glassy InGaZnO$_{4}$, O atom (neighbours Ga at 2.03 Å (which has 5 O), In at 2.04 Å (4 O), In at 2.22 Å (6 O); 2.34 Å from the defect) at an O vacancy (charge +2; the missing O was bonded to 2 In and 1 Ga; nearest metals In at 2.3 Å, In at 2.5 Å, Ga at 3.0 Å, In at 3.2 Å and Ga at 3.4 Å) / LAK on r2SCAN geometries (remark: such values missed their lab check; a learned potential made the glass) / ¹⁷O C_Q: 4.25 MHz / EFG asymmetry parameter η: 0.74